{"formula": "NaLuTe2", "sg": "R-3m", "xc": "an optimally tuned hybrid (PBE-based, with a spin-orbit correction)", "theoretical excess of the least direct gap over the band gap, by the optimally tuned hybrid [eV]": 1.29}